Task: estimate the HSE06 ΔSCF on r2SCAN+rVV10 geometries result for a Hf atom (in C8H19HfO3; bonded to 3 O, and to 2 O of the surface) of the adsorbed product of the step O-Hf(OtBu)3* + H2O → O-Hf(OH)(OtBu)2* + tBuOH (earlier: Hf(OtBu)4 binds at O-H and loses OtBu as tBuOH) on hydroxylated monoclinic HfO2(-111), with 2.3 terminal OH and 2.3 bridging OH per nm² (coverage 0.76 per nm²) (remark: its lab check passed, but had no case like this; its calibration, in a metal, may not carry over; the product may have lower forms; less sure for a transition metal in a compound).
Answer: Hf 4f7/2 core ionization energy (relative to the vacuum level of the surface with no adsorbate, calibrated using one experimental peak) 21.38 eV